formula & system & theory & remark & result \\
\hline
a free-standing (001) film of 8 cation layers cut from polar orthorhombic (Pca21) Hf0.5Zr0.5O2 & polar axis c, Hf and Zr in alternate planes, with 2 H2O taken up on each face and 1 × (H⁺ taken off on the positive face and H⁺ added on the negative face) per 26 Å² cell & r²SCAN on r²SCAN+rVV10 geometries & not checked against measurements; rough, as the bare film leaves this phase & energy change per cell on H2O uptake, relative to the bare film (negative if favourable) -6.290 eV \\
a free-standing (001) film of 6 cation layers cut from polar orthorhombic (Pca21) ZrO2 & polar axis c, with 1 HF taken up on each face per 27 Å² cell, faces named by its polarization as cut & one-shot HSE06 on r²SCAN+rVV10 orbitals and geometries & not checked against measurements; the film left that phase as it relaxed, and what it became depends on the search; rough, as the bare film leaves this phase & ΔE per adsorbed HF with respect to the clean film (negative when adsorption is favored) -2.459 eV \\
unsupported 4-cation-layer (001) slab cleaved from ferroelectric o-HfO2 (Pca21) & polar c axis, coverage of 2 H2O per 26 Å² on each face & HSE06 on r²SCAN+rVV10 geometries & the same calculation in r2SCAN+rVV10 missed its lab check; includes the effect of the field from its faces' net charge; it may have no barrier to the lower form; rough, as the bare film leaves this phase; only metastable & ΔE per adsorbed H2O with respect to the clean film (negative when adsorption is favored) -1.082 eV \\